Within r2SCAN+rVV10 on rescaled PBEsol geometries, the step running along the [1-11] direction on the (110) facet of cubic Ta [Im-3m, cubic] (not reconstructed, height of one monolayer) (remark: this method missed its lab check; run without spin, though a magnetic state lies lower) is found to have a step energy ratio β/β_[001] (per unit length) of 1.39 and a line energy of an isolated step (extrapolated from terraces 6.7 to 14.7 Å wide) of 187.5 meV/Å.
Within RPBE on rescaled PBEsol geometries, the step running along the [001] direction on the (110) facet of cubic Mo [Im-3m, cubic] (not reconstructed, height of one monolayer) (remark: the same calculation in r2SCAN+rVV10 missed its lab check) is found to have a step energy ratio β/β_[1-11] (per unit length) of 1.33 and a line energy of an isolated step (extrapolated from terraces 4.4 to 13.3 Å wide) of 191.1 meV/Å.
Within RPBE on rescaled PBEsol geometries, the open [11-2] step on the (111) surface of cubic Rh [Fm-3m, cubic] (not reconstructed, height of one monolayer) (remark: the same calculation in r2SCAN+rVV10 missed its lab check) is found to have a step energy ratio β/β_B (per unit length, B = close-packed step with a triangular microfacet) of 1.22 and a line energy of an isolated step (extrapolated from terraces 5.3 to 13.3 Å wide) of 177.2 meV/Å.
Within LDA on rescaled PBEsol geometries, the open [11-2] step on the (111) surface of cubic Ir [Fm-3m, cubic] (not reconstructed, height of one monolayer) (remark: the same calculation in r2SCAN+rVV10 missed its lab check) is found to have a step energy ratio β/β_B (per unit length, B = close-packed step with a triangular microfacet) of 1.25 and a line energy of an isolated step (extrapolated from terraces 5.4 to 13.6 Å wide) of 306.1 meV/Å.
Within r2SCAN+rVV10 on rescaled PBEsol geometries, the open [1-100] step on the (0001) surface of hexagonal Ru [P6₃/mmc, hexagonal] (not reconstructed, height of one monolayer) (remark: this method missed its lab check; not converged with the slab's thickness or the k-mesh; run without spin, though a magnetic state lies lower) is found to have a ratio of step energies (this one's per length to that of the close-packed steps (A and B in turn)) of 1.13.
The {100}-microfaceted close-packed step (A step) on the (111) surface of cubic Cu [Fm-3m, cubic] (not reconstructed, height of one monolayer) was studied in LDA on rescaled PBEsol geometries (remark: the same calculation in r2SCAN+rVV10 missed its lab check; not resolved from 1), where its step energy ratio β/β_B (per unit length, B = close-packed step with a triangular microfacet) equals 1.05.